DFT results

Formula & Case & Functional & Remark & E$_{sol}$ (from α-Al2O3 and H$_{2}$O, releasing m-ZrO$_{2}$) [eV per Al] \\
\hline
a free-standing (-111) film of 6 cation layers cut from monoclinic (P21/c) ZrO2 & with 2 H2O taken up on each face, doped with 1 Al for Zr and 1 interstitial H per 44 Å² cell, dopants in the second cation layer & r2SCAN on r2SCAN+rVV10 geometries & not checked against measurements & 1.014 \\